## C4H6F4Li2N2O11S4 (P-1)
r2SCAN+rVV10 results
mean Bader atomic volume of lithium: 3.1 Å^3
mean Bader atomic volume of carbon: 7.5 Å^3
mean Bader atomic volume of nitrogen: 15.8 Å^3
mean Bader atomic volume of hydrogen: 6.2 Å^3
mean Bader atomic volume of sulfur: 4.0 Å^3
mean Bader atomic volume of oxygen: 17.2 Å^3

## VW2Mo2 (C2/m)
r²SCAN results
mean Bader atomic volume of vanadium: 10.9 Å^3
mean Bader atomic volume of tungsten: 16.8 Å^3
mean Bader atomic volume of molybdenum: 15.9 Å^3

## Ca5In2Bi6 (Pbam)
r2SCAN+rVV10 results
mean Bader atomic volume of calcium: 15.6 Å^3
mean Bader atomic volume of indium: 28.1 Å^3
mean Bader atomic volume of bismuth: 46.0 Å^3

## CdS (Pm-3n)
r2SCAN+rVV10 results
mean Bader atomic volume of cadmium: 21.9 Å^3
mean Bader atomic volume of sulfur: 32.2 Å^3

## C12H20Si2 (C2221)
r2SCAN+rVV10 results
mean Bader atomic volume of silicon: 8.9 Å^3
mean Bader atomic volume of carbon: 13.2 Å^3
mean Bader atomic volume of hydrogen: 7.0 Å^3

## ordered In0.5Ga0.5F2 (C2/m)
r²SCAN results
mean Bader atomic volume of indium: 26.6 Å^3
mean Bader atomic volume of gallium: 6.5 Å^3
mean Bader atomic volume of fluorine: 13.5 Å^3

## CeYH2I4 (P-6m2)
r2SCAN+rVV10 results
mean Bader atomic volume of cerium: 19.8 Å^3
mean Bader atomic volume of yttrium: 15.1 Å^3
mean Bader atomic volume of hydrogen: 8.6 Å^3
mean Bader atomic volume of iodine: 42.5 Å^3

## MoNi2Pt6 (C2/m)
r²SCAN results
mean Bader atomic volume of molybdenum: 12.1 Å^3
mean Bader atomic volume of nickel: 10.3 Å^3
mean Bader atomic volume of platinum: 15.9 Å^3

## RbK3Cu2P2 (Pm)
r2SCAN+rVV10 results
mean Bader atomic volume of rubidium: 27.3 Å^3
mean Bader atomic volume of potassium: 22.0 Å^3
mean Bader atomic volume of copper: 22.5 Å^3
mean Bader atomic volume of phosphorus: 35.6 Å^3

## RbCuSbCl6 (P1)
r2SCAN+U+rVV10 results
mean Bader atomic volume of rubidium: 26.7 Å^3
mean Bader atomic volume of copper: 11.6 Å^3
mean Bader atomic volume of antimony: 22.0 Å^3
mean Bader atomic volume of chlorine: 29.7 Å^3

## NbPt6Cu (P4/mmm)
r²SCAN results
mean Bader atomic volume of niobium: 11.3 Å^3
mean Bader atomic volume of platinum: 16.4 Å^3
mean Bader atomic volume of copper: 10.4 Å^3

## Ni5GaSb (P4/mmm)
r²SCAN results
mean Bader atomic volume of nickel: 11.9 Å^3
mean Bader atomic volume of gallium: 11.0 Å^3
mean Bader atomic volume of antimony: 19.9 Å^3

## HoAsS (Pnma)
r²SCAN results
mean Bader atomic volume of holmium: 14.9 Å^3
mean Bader atomic volume of arsenic: 22.0 Å^3
mean Bader atomic volume of sulfur: 24.3 Å^3

## MgAgIn2 (R-3m)
r²SCAN results
mean Bader atomic volume of magnesium: 8.6 Å^3
mean Bader atomic volume of silver: 20.9 Å^3
mean Bader atomic volume of indium: 29.2 Å^3

## CaMgMnF6 (P-31c)
r2SCAN+U results
mean Bader atomic volume of calcium: 11.7 Å^3
mean Bader atomic volume of magnesium: 4.5 Å^3
mean Bader atomic volume of manganese: 10.4 Å^3
mean Bader atomic volume of fluorine: 14.7 Å^3

## Li2AcAlO4 (I-42m)
r²SCAN results
mean Bader atomic volume of lithium: 3.1 Å^3
mean Bader atomic volume of aluminum: 3.5 Å^3
mean Bader atomic volume of actinium: 21.1 Å^3
mean Bader atomic volume of oxygen: 16.1 Å^3

## Mg6ZnGa2 (C2/m)
r²SCAN results
mean Bader atomic volume of magnesium: 9.6 Å^3
mean Bader atomic volume of zinc: 30.2 Å^3
mean Bader atomic volume of gallium: 42.1 Å^3

## Ca3YGa4 (P4/mmm)
r²SCAN results
mean Bader atomic volume of calcium: 14.7 Å^3
mean Bader atomic volume of yttrium: 17.5 Å^3
mean Bader atomic volume of gallium: 32.3 Å^3

## V6Cr5Ge (Immm)
r²SCAN results
mean Bader atomic volume of vanadium: 11.3 Å^3
mean Bader atomic volume of chromium: 13.7 Å^3
mean Bader atomic volume of germanium: 17.9 Å^3

## Ba2FeCl6 (P2_1/c)
r2SCAN+U+rVV10 results
mean Bader atomic volume of barium: 25.6 Å^3
mean Bader atomic volume of iron: 10.9 Å^3
mean Bader atomic volume of chlorine: 30.4 Å^3

## ZrNb2Mo (Immm)
r²SCAN results
mean Bader atomic volume of zirconium: 15.3 Å^3
mean Bader atomic volume of niobium: 18.7 Å^3
mean Bader atomic volume of molybdenum: 21.2 Å^3

## Rh5Te8 (P-3m1)
r²SCAN results
mean Bader atomic volume of rhodium: 17.5 Å^3
mean Bader atomic volume of tellurium: 27.4 Å^3

## cubic RbBH4 (F-43m)
r²SCAN results
mean Bader atomic volume of rubidium: 28.0 Å^3
mean Bader atomic volume of boron: 4.1 Å^3
mean Bader atomic volume of hydrogen: 11.6 Å^3

## NaPaCl14 (P1)
r2SCAN+rVV10 results
mean Bader atomic volume of sodium: 9.8 Å^3
mean Bader atomic volume of protactinium: 17.6 Å^3
mean Bader atomic volume of chlorine: 30.4 Å^3

## Nb2PTe2 (R-3m)
r2SCAN+rVV10 results
mean Bader atomic volume of niobium: 14.1 Å^3
mean Bader atomic volume of phosphorus: 18.9 Å^3
mean Bader atomic volume of tellurium: 34.4 Å^3

## La3Ag2Al7 (R-3m)
r²SCAN results
mean Bader atomic volume of lanthanum: 23.4 Å^3
mean Bader atomic volume of silver: 24.5 Å^3
mean Bader atomic volume of aluminum: 19.2 Å^3

## Mg3Ir2Ga (Fd-3m)
r²SCAN results
mean Bader atomic volume of magnesium: 6.7 Å^3
mean Bader atomic volume of iridium: 34.1 Å^3
mean Bader atomic volume of gallium: 12.5 Å^3

## Y2TeS (R3m)
r2SCAN+rVV10 results
mean Bader atomic volume of yttrium: 16.7 Å^3
mean Bader atomic volume of tellurium: 37.7 Å^3
mean Bader atomic volume of sulfur: 27.8 Å^3

## Rb3K3Te4Se2 (P-62m)
r2SCAN+rVV10 results
mean Bader atomic volume of rubidium: 30.4 Å^3
mean Bader atomic volume of potassium: 24.5 Å^3
mean Bader atomic volume of tellurium: 55.5 Å^3
mean Bader atomic volume of selenium: 44.1 Å^3

## V2WP3 (Pmc2_1)
r²SCAN results
mean Bader atomic volume of vanadium: 9.6 Å^3
mean Bader atomic volume of tungsten: 14.0 Å^3
mean Bader atomic volume of phosphorus: 16.4 Å^3

## Ag3Ti3S8 (R-3m)
r²SCAN results
mean Bader atomic volume of silver: 19.9 Å^3
mean Bader atomic volume of titanium: 9.0 Å^3
mean Bader atomic volume of sulfur: 24.3 Å^3

## TiVCr (I4mm)
r²SCAN results
mean Bader atomic volume of titanium: 12.3 Å^3
mean Bader atomic volume of vanadium: 14.4 Å^3
mean Bader atomic volume of chromium: 16.7 Å^3